monoclinic Ga₂O₃, pair made of Li replacing Ga and N replacing O (LiGa–NO), charge +1, spin 1, on the Ga site with 4 O at a mean 1.84 Å and the O site with 3 Ga at a mean 1.91 Å, about C1 symmetry, nucleus: Ga with 4 O at 1.83 to 1.85 Å, 3.99 Å from the atom with the most spin | DFT-HSE06 (remark: the isotropic part lacks core polarization) | isotropic ⁶⁹Ga hyperfine coupling a 5.04 MHz | axial ⁶⁹Ga hyperfine coupling b (A∥ = a + 2b) 0.70 MHz
uncovered (111) face of rhodium, surface Rh atom (bonded to 9 Rh, and to W of the adsorbate; 0.1 Å above the adsorbate-free surface's top heavy atom) beside reacted WOCl4 (split into Cl2OW (on Rh) and 2 × Cl (on Rh)), coverage 1.01 per nm² | r²SCAN ΔSCF on r²SCAN+rVV10 geometries (remark: its lab check passed, but had no case like this; other products may be lower) | core-level Rh 3d5/2 binding energy (from the Fermi level, calibrated to one measured line) 307.48 eV | core-level Rh 3d5/2 binding-energy shift (relative to the substrate's own line) 0.26 eV | initial-state part of the Rh 3d5/2 shift (relative to the substrate's own line) -0.07 eV | final-state (screening) part of the Rh 3d5/2 shift (relative to the substrate's own line) 0.33 eV